With r²SCAN on HSE06 geometries, we obtain for P on N's site in wurtzite GaN in P63mc (charge +1, spin 1/2, about C1 symmetry, nucleus: Ga with 3 N at 1.90 to 1.92 Å and 1 P at 2.29 Å, 2.29 Å from the atom with the most spin) (remark: the isotropic part lacks core polarization; in a test radical the isotropic part was over 25% off the all-electron value) an isotropic hyperfine parameter a(⁶⁹Ga) of -80.7 MHz and an anisotropic part (A∥ − a_iso)/2 of the ⁶⁹Ga hyperfine interaction of 18.4 MHz. Calculations on the gas-phase dissociative ionization e⁻ + MgMe(OH) → MgMe + OH⁺ + 2 e⁻ with PBE0-D3(BJ)//ωB97X-D3(BJ) (remark: not checked against measurements) yield a thermochemical threshold at 0 K of 17.43 eV.